Calculated properties

Sc-Ir-Ga compound Sc3Ir2Ga4 in C2/m by DFT (r2SCAN) => interband ε2 (3 eV) 14, interband ε2 (5 eV) 11
Pt-Ag compound PtAg3 in C2/m by DFT (r2SCAN) => interband ε2 (3 eV) 9.1, interband ε2 (5 eV) 4.5
V-Mo-Pd compound V3Mo2Pd in P4/mmm by DFT (r2SCAN) => interband ε2 (0.5 eV) 95, interband ε2 (0.75 eV) 77, interband ε2 (1 eV) 76, interband ε2 (1.25 eV) 67, interband ε2 (1.5 eV) 56, interband ε2 (2 eV) 29
AgZn4In in F-43m by DFT (r2SCAN) => interband ε2 (0.5 eV) 157, interband ε2 (0.75 eV) 145, interband ε2 (1 eV) 117, interband ε2 (1.25 eV) 54, interband ε2 (1.5 eV) 43, interband ε2 (2 eV) 23